Simulation summary

trigonal TaMoSTe3 (P3m1, trigonal) by LDA → density of states within about 0.2 eV of the Fermi level 0.676 states/eV per atom
tetragonal CuS (cupric sulfide) (P42/mmc, tetragonal), +1.5% uniaxial strain parallel to [110] by PBEsol → density of states within about 0.2 eV of the Fermi level 0.376 states/eV per atom, mean Fermi velocity 6.490 10⁵ m/s, energy relative to the unstrained cell 0.025 meV/atom, uniaxial stress, positive in tension 0.045 GPa
Zr6PtGa2 (P-62m) by r2SCAN+rVV10 → density of states within about 0.2 eV of the Fermi level 0.968 states/eV per atom
A15 V3Al by AM05 → density of states within about 0.2 eV of the Fermi level 1.934 states/eV per atom
Au3Bi (Pmmn) by LAK → density of states within about 0.2 eV of the Fermi level 0.374 states/eV per atom
Ti2PtAl5 (P2), on the lattice of Ti2NiAl5 by PBE → density of states within about 0.2 eV of the Fermi level 0.571 states/eV per atom
WRu (P-6m2) by LDA → density of states within about 0.2 eV of the Fermi level 0.781 states/eV per atom, mean Fermi velocity 5.283 10⁵ m/s
tetragonal Sr2HfNbO6 (P4/m, tetragonal) by r2SCAN → density of states within about 0.2 eV of the Fermi level 0.270 states/eV per atom
cubic TiTaRuCu (F-43m, cubic) by PBE → density of states within about 0.2 eV of the Fermi level 0.800 states/eV per atom, mean Fermi velocity 2.624 10⁵ m/s
orthorhombic CoPdSbAs (Pmm2, orthorhombic), (001) plane strained biaxially by +1.2% by PBEsol (remark: doubtful: the k-mesh, or the interpolation on it, may be too coarse) → density of states within about 0.2 eV of the Fermi level 0.581 states/eV per atom
Zr5C2N3 (R-3m), -1.2% biaxial strain in the (0001) plane by PBEsol → density of states within about 0.2 eV of the Fermi level 0.251 states/eV per atom, energy relative to the unstrained cell 5.924 meV/atom, mean in-plane stress, positive in tension -6.466 GPa
monoclinic WTi3Si2V2 (Pm, monoclinic) by PBEsol → density of states within about 0.2 eV of the Fermi level 1.131 states/eV per atom